{"compound": "Sc4(SO3)(SO4)5", "space_group": "P1", "system": "gap: HSE06, wavelength: 589, thickness: 500", "method": "r2SCAN with independent particles and HSE06's gap", "spread in the absorption edge across light polarizations [eV]": 0.03, "linear absorption coefficient at a wavelength of 589 nm [per μm]": 0.00, "IPA optical dielectric constant": 2.60, "Abbe number (ν_d)": 46.3}
{"compound": "ZrCuSiAs-type LaZnAsO", "system": "gap: G0W0, wavelength: 808, thickness: 500", "method": "r2SCAN with independent particles and G0W0's gap", "spread in the absorption edge across light polarizations [eV]": 0.59, "linear absorption coefficient at a wavelength of 808 nm [per μm]": 0.00, "theoretical maximum solar cell efficiency for a film 500 nm thick [%]": 4.3, "IPA optical dielectric constant": 8.22}
{"compound": "nickel orthotellurate", "space_group": "R-3", "system": "gap: HSE06, wavelength: 589, thickness: 500", "method": "r2SCAN+U with independent particles and HSE06's gap", "spread in the absorption edge across light polarizations [eV]": 0.05, "linear absorption coefficient at a wavelength of 589 nm [per μm]": 0.00, "theoretical maximum solar cell efficiency for a film 500 nm thick [%]": 0.1, "IPA optical dielectric constant": 4.07, "Abbe number (ν_d)": 28.6}